ordered Cs0.5Rb0.5TlTe (space group P-3m1) by r2SCAN+rVV10 shifted to the HSE06 gap => calculated offset of the absorption onset above the band gap 0.48 eV, absorption threshold for vertical transitions at α = 10 μm⁻¹ 2.54 eV, α_dir(589 nm) 0.00 per μm, theoretical maximum power conversion efficiency of a 0.5 μm thick solar cell from direct absorption 12.7 %